Compound  Space group  Theory  Result
cubic Ca4Al6O12Te  No. 217  r2SCAN  slope of ω(P) for the highest-energy phonon 8.0 cm-1/GPa; Grüneisen parameter of the highest-frequency mode 0.82; minimum mode Grüneisen parameter γ_min (ω ≥ 50 cm-1) -2.6; bulk modulus of elasticity 94 GPa
rhombohedral Sc6TaO12  No. 148  r2SCAN  slope of ω(P) for the highest-energy phonon 7.2 cm-1/GPa; Grüneisen parameter of the highest-frequency mode 1.47; bulk modulus of elasticity 158 GPa
antiperovskite Ba3SnO  Pm-3m  r²SCAN+rVV10  slope of ω(P) for the highest-energy phonon 9.1 cm-1/GPa; Grüneisen parameter of the highest-frequency mode 2.19; minimum mode Grüneisen parameter γ_min (ω ≥ 50 cm-1) 1.1; bulk modulus of elasticity 42 GPa
monoclinic La2MgRhO6  No. 14  r2SCAN  slope of ω(P) for the highest-energy phonon 7.1 cm-1/GPa; Grüneisen parameter of the highest-frequency mode 1.64; minimum mode Grüneisen parameter γ_min (ω ≥ 50 cm-1) -1.62; bulk modulus of elasticity 155 GPa
V3GeC  Cmcm  r2SCAN  slope of ω(P) for the highest-energy phonon 3.8 cm-1/GPa; Grüneisen parameter of the highest-frequency mode 1.08; minimum mode Grüneisen parameter γ_min (ω ≥ 50 cm-1) 0.7; bulk modulus of elasticity 207 GPa
orthorhombic HfSnO4  No. 65  r2SCAN  slope of ω(P) for the highest-energy phonon 5.7 cm-1/GPa; Grüneisen parameter of the highest-frequency mode 1.55; minimum mode Grüneisen parameter γ_min (ω ≥ 50 cm-1) -6.6; bulk modulus of elasticity 214 GPa
rhombohedral Sr6ScAl(BO3)6  No. 148  r2SCAN  slope of ω(P) for the highest-energy phonon 5.9 cm-1/GPa; Grüneisen parameter of the highest-frequency mode 0.43; minimum mode Grüneisen parameter γ_min (ω ≥ 50 cm-1) -0.07; bulk modulus of elasticity 98 GPa
orthorhombic Gd7YO12  No. 24  r2SCAN  slope of ω(P) for the highest-energy phonon 5.3 cm-1/GPa; Grüneisen parameter of the highest-frequency mode 1.34; minimum mode Grüneisen parameter γ_min (ω ≥ 50 cm-1) -1.0; bulk modulus of elasticity 143 GPa